Calculated properties

According to LDA+SOC, YZnAsO in P4/nmm, #129 has an electron effective mass of 0.26 electron masses.